Computed values

Q: What does DFT-r2SCAN give for nickel at the cobalt position (next to 2 Co, 2 Pt and 6 Si) in Co₂PtPdSi₄ [No. 6] (on 1 of 8 sublattice sites)?
A: The substitution energy E_sub is 0.0 eV.

Q: What does DFT-PBE give for nickel at the cobalt position in YCoGa₅ [No. 123] (on 1 of 4 sublattice sites)?
A: The unit cell dimension a is 4.239 Å, the c-axis length is 6.829 Å, the average nearest-neighbor distance at the 8-coordinate dopant site is 2.501 Å and the lattice volume change on a per-atom basis is 0.426 %.